With r²SCAN+rVV10, we obtain for the etch step (*CH2)SiF(CH3)2 + HF(g) + NH3(g) → *CH3 + NH3(g) + SiF2(CH3)2(g) (HF breaking the last Si-C back bond, with NH3 as the proton's relay) on low-cristobalite SiO2(101) carrying 4.9 single silanol (≡Si–OH) sites per nm² (1.63 nm² cell) (remark: not checked against measurements; a proton is already shared or passed in the adsorbed state) a total adsorption energy of the two co-adsorbed reactants (negative for exothermic adsorption) of -1.65 eV.